First-principles data

compound	system	functional	remark	E − E_wz [meV per formula unit]
(Sr, Ti) co-doped layered hexagonal AlN with 4.17% Sr and 4.17% Ti on the cation sites, layers held flat	unstressed, disorder represented by a single Al₄₄Sr₂Ti₂N₄₈ quasirandom cell	LDA	not checked against measurements	194.1
(Mg, Mo)-codoped AlN in the rocksalt structure (6.25% and 2.08% of cation sites, respectively)	unstressed, disorder represented by a single Al₄₄Mg₃MoN₄₈ quasirandom cell	r²SCAN	the same calculation in r2SCAN+rVV10 missed its lab check	289.0
rock salt GaN with Be on 4.17% of the cation sites and Ge on 4.17% of the cation sites	stress-free, one quasi-random Ga44Be2Ge2N48 cell	r²SCAN	the same calculation in r2SCAN+rVV10 missed its lab check	940.6
rock salt Al0.67Sc0.33N with Mg on 4.17% of the cation sites and Hf on 4.17% of the cation sites	stress-free, one quasi-random Al28Sc16Hf2Mg2N48 cell	HSE06 on r2SCAN+rVV10 geometries	the same calculation in r2SCAN+rVV10 missed its lab check	74.7
AlN:Ti,C (layered hexagonal, planarity enforced, Ti = 8.33% of cations, C = 8.33% of anions)	unstressed, disorder represented by a single Al₄₄Ti₄C₄N₄₄ quasirandom cell	PBEsol	not checked against measurements	131.5
(Be, Hf)-codoped AlN in the rocksalt structure (12.5% and 12.5% of cation sites, respectively)	unstressed, disorder represented by a single Al₃₆Be₆Hf₆N₄₈ quasirandom cell	LDA	the same calculation in r2SCAN+rVV10 missed its lab check	144.0
zinc-blende-type AlN alloyed with Be and Ti at cation fractions of 8.33% and 8.33%, respectively	unstressed, disorder represented by a single Al₄₀Be₄Ti₄N₄₈ quasirandom cell	r2SCAN+rVV10	not checked against measurements	35.0
halite-type ZnO with cobalt replacing 16.7% of the host cations	unstressed, disorder represented by a single Zn₄₀Co₈O₄₈ quasirandom cell	LDA	the same calculation in r2SCAN+rVV10 missed its lab check; a structure has almost no gap, so the k-mesh may be too coarse	166.0
zinc blende ZnS doped with 25% Cd on the cation sites	unstressed, disorder represented by a single Zn₃₆Cd₁₂S₄₈ quasirandom cell	HSE06 on r2SCAN+rVV10 geometries	not checked against measurements	-0.3
zinc blende AlN with C on 4.17% of the anion sites and O on 4.17% of the anion sites	Al₄₈C₂N₄₄O₂ periodic cell, no epitaxial constraint, relaxed lattice	LDA	not checked against measurements	45.7
rock salt ZnO with Mn on 4.17% of the cation sites	stress-free, one quasi-random Zn46Mn2O48 cell	HSE06 on r2SCAN+rVV10 geometries	the same calculation in r2SCAN+rVV10 missed its lab check	253.3
zinc blende Al0.67Sc0.33N with Ti on 8.33% of the cation sites and C on 8.33% of the anion sites	stress-free, one quasi-random Al28Sc16Ti4C4N44 cell	LDA	not checked against measurements	133.8
zinc-blende-type GaN alloyed with Zn and Ge at cation fractions of 4.17% and 4.17%, respectively	unstressed, disorder represented by a single Ga₄₄Zn₂Ge₂N₄₈ quasirandom cell	HSE06 on r2SCAN+rVV10 geometries	not checked against measurements	24.7
Al₀.₆₇Sc₀.₃₃N:Hf,C (layered hexagonal, planarity enforced, Hf = 8.33% of cations, C = 8.33% of anions)	unstressed, disorder represented by a single Al₂₈Sc₁₆Hf₄C₄N₄₄ quasirandom cell	r²SCAN	not checked against measurements	79.1
rock salt GaN with Mg on 6.25% of the cation sites and W on 2.08% of the cation sites	stress-free, one quasi-random Ga44Mg3WN48 cell	r²SCAN	the same calculation in r2SCAN+rVV10 missed its lab check	813.7
zinc blende Zn0.67Mg0.33O with In on 8.33% of the cation sites and compensating vacancies on 4.17% of the cation sites	stress-free, one quasi-random Zn26Mg16In4O48 cell	r²SCAN	not checked against measurements	47.9
(Li, In) co-doped layered hexagonal ZnO with 25% Li and 25% In on the cation sites, layers held flat	unstressed, disorder represented by a single Zn₂₄Li₁₂In₁₂O₄₈ quasirandom cell	r²SCAN	not checked against measurements	43.9
zinc blende AlN with Sr on 12.5% of the cation sites and Si on 12.5% of the cation sites	stress-free, one quasi-random Al36Sr6Si6N48 cell	LDA	not checked against measurements	27.4
zinc-blende-type ZnO alloyed with Na and Ga at cation fractions of 16.7% and 16.7%, respectively	unstressed, disorder represented by a single Zn₃₂Na₈Ga₈O₄₈ quasirandom cell	PBEsol	not checked against measurements	0.8
rock salt GaN with Li on 12.5% of the cation sites and Ta on 12.5% of the cation sites	stress-free, one quasi-random Ga36Li6Ta6N48 cell	r2SCAN+rVV10	this method missed its lab check	372.5
rock salt GaN with Cr on 25% of the cation sites	stress-free, one quasi-random Ga36Cr12N48 cell	PBEsol	the same calculation in r2SCAN+rVV10 missed its lab check; a structure has almost no gap, so the k-mesh may be too coarse; an electronic state is unsure	420.4
zinc blende Al0.75Sc0.25N with Mg on 2.08% of the cation sites and Zr on 2.08% of the cation sites	stress-free, one quasi-random Al34Sc12ZrMgN48 cell	r2SCAN+rVV10	not checked against measurements	111.3
As-doped layered hexagonal AlN, held flat, with As on 4.17% of anion sites	Al₄₈N₄₆As₂ periodic cell, no epitaxial constraint, relaxed lattice	HSE06 on r2SCAN+rVV10 geometries	not checked against measurements	288.0
(Mg, Sn) co-doped layered hexagonal GaN with 8.33% Mg and 8.33% Sn on the cation sites, layers held flat	unstressed, disorder represented by a single Ga₄₀Mg₄Sn₄N₄₈ quasirandom cell	r²SCAN	not checked against measurements	407.8
B1-phase Zn₀.₆₇Mg₀.₃₃O with La occupying 12.5% of the cation sites and 6.25% of the cation sites vacant for charge compensation	unstressed, disorder represented by a single Zn₂₃Mg₁₆La₆O₄₈ quasirandom cell	HSE06 on r2SCAN+rVV10 geometries	the same calculation in r2SCAN+rVV10 missed its lab check	93.8
halite-structured Al₀.₆₇Sc₀.₃₃N with a cation-site Zn occupancy of 8.33% and an anion-site O occupancy of 8.33%	unstressed, disorder represented by a single Al₂₈Sc₁₆Zn₄N₄₄O₄ quasirandom cell	r2SCAN+rVV10	this method missed its lab check	119.4
zinc blende Al0.67Sc0.33N with P on 2.08% of the anion sites	stress-free, one quasi-random Al32Sc16PN47 cell	r2SCAN+rVV10	not checked against measurements	104.7
As-doped layered hexagonal Al₀.₇₅Sc₀.₂₅N, held flat, with As on 2.08% of anion sites	unstressed, disorder represented by a single Al₃₆Sc₁₂N₄₇As quasirandom cell	LDA	not checked against measurements	118.5
layered hexagonal (held flat) Al0.67Sc0.33N with As on 4.17% of the anion sites	stress-free, one quasi-random Al32Sc16N46As2 cell	PBEsol	not checked against measurements	107.8
zinc blende ZnS doped with 8.33% Cd on the cation sites	unstressed, disorder represented by a single Zn₄₄Cd₄S₄₈ quasirandom cell	r2SCAN+rVV10	not checked against measurements	-5.3
(Li, Al)-codoped ZnO in the rocksalt structure (4.17% and 4.17% of cation sites, respectively)	unstressed, disorder represented by a single Zn₄₄Li₂Al₂O₄₈ quasirandom cell	r2SCAN+rVV10	this method missed its lab check	131.0
zinc-blende-type AlN alloyed with In and La at cation fractions of 12.5% and 12.5%, respectively	unstressed, disorder represented by a single Al₃₆In₆La₆N₄₈ quasirandom cell	LDA	not checked against measurements	46.7